compound, space group, system, theory, remark, result
tetragonal Cs2AgPbBr5Cl, I4mm, -, SevenNet-0 (machine-learned potential), -, formation energy -1.27 eV per atom
cubic MgZrPtAg, F-43m, -, HSE12s, -, calculated VBM–CBM gap 0.00 eV
Ag3AsS4, Pmn21, -, revTPSS, doubtful: it includes the strain energy of another functional's geometry, formation energy 0.02 eV per atom
monoclinic ordered Cd0.6Hg0.4S0.6Se0.4 (100) surface, C2, 9.4 Å thick layer, HSE06, -, average nearest-neighbor distance ⟨dNN⟩ 2.431 Å; film thickness (nucleus to nucleus) 9.093 Å; shortest interatomic distance 2.296 Å